Calculated properties

- BeV2O6 (C2/c): r2SCAN+U theoretical direct band gap 2.99 eV
- Dy2Ni2Sn (Immm): r2SCAN formation energy -0.6 eV atom⁻¹
- Li3TaTe4 (P-43m): HSE06 theoretical direct band gap 2.75 eV
- BiCu2O4 (I41/a), (211) facet: r2SCAN+U+rVV10 E_vac − E_VBM 5.7 eV
- TlV4Se5S3 (Cm): r2SCAN (remark: the magnetic order is undecided) magnetic moment 0.4 μB/atom
- ThMn7Pt24 (Pm-3m): r2SCAN magnetic moment 1.0 μB/atom
- TlAgMgCdSe4 (P-42c), (110) surface: r2SCAN (remark: may be polar) surface energy γ 0.4 J/m^2
- Ca6Mg23 (Fm-3m): r2SCAN ρ 1.72 g/cm^3, formation energy with respect to competing phases 6 meV/atom, cohesion energy 1.86 eV atom⁻¹, total DOS at the Fermi energy 0.56 per eV per atom
- La12NiBi6Se5 (C2/m): r2SCAN V/N 33 Å^3/atom
- SbAsS3 (P21/c), neutral antimony vacancy, μ_Sb at the Sb-rich limit: r2SCAN+rVV10 E_form 2.0 eV
- Ti4W6O25 (Cmcm): r2SCAN+U largest site-resolved magnetic moment 0.68 μ_B, magnetic polarization J 0.00 T, energy gain of the FM state over the most stable alternative spin configuration -10 meV per magnetic atom
- Lu15In4HfN20 (R3m), interstitial H: r2SCAN Eb of one added H atom -1.12 eV, relaxation volume of one H interstitial 4.3 Å3, change in the cell's net magnetic moment due to a single hydrogen interstitial 0.00 μ_B